Simulation summary

rutile titanium dioxide, ε_biax = +1.2% in the (001) plane by r2SCAN meta-GGA -> calculated bandgap energy 2.23 eV; vs observed: unstrained TiO2 (rutile, P42/mnm): band gap = 3.0 eV (direct)